Ag₈Pt (001) surface (I4/mmm), 6.0 Å thick layer | r²SCAN+SOC | work function 4.38 eV
Bi₂Mn₂Ba (100) surface (I4/mmm), 6.8 Å thick layer | r2SCAN meta-GGA (remark: not the ground state; doubtful) | work function 3.25 eV
NbSi₃C₄ (Pm) | GGA-PBEsol | density of states within about 0.4 eV of the Fermi level 0.218 states/eV per atom
AgIn3Sb2Te2 (P-4m2), Bi substituting for Te, 25% Bi | GGA-PBEsol | theoretical gap between filled and empty levels 0.000 eV
Al3BN2P2 (P3m1), neutral N vacancy (next to 1 B), 32-atom cell | r2SCAN meta-GGA | largest shift of a host atom 0.074 Å
ordered HfS₀.₆SeTe₀.₄ (P3m1), neutral Se interstitial, 45-atom supercell, referenced to the pure elements | rev-vdW-DF2 (remark: doubtful: it includes the strain energy of another functional's geometry) | formation energy 1.71 eV
SrCaSn2O6 (Pmn21), F substituting for O (site 4 of 4), 1 in 24 | WC (remark: doubtful: it includes the strain energy of another functional's geometry) | substitution energy -0.56 eV
HfY₄N₅ (110) surface (I4/m), 5.3 Å thick layer | r2SCAN meta-GGA | surface energy 1.88 J/m²
Ti₂PSe₂ (R3̄m), 2D form, layer count 3 | HISS (remark: doubtful) | work function 5.43 eV
Pt₂RhCoFe₈ (C2/m) | mBEEF (remark: doubtful: it includes the strain energy of another functional's geometry) | formation energy -0.24 eV per atom
Zn₂Fe (001) surface (Cmcm), 10.5 Å thick layer | GGA-PBEsol | surface energy 1.47 J/m²
Sc₂YS₃ (101̄0) surface (P3̄m1), 6.4 Å thick layer | GGA-PBEsol | work function 3.81 eV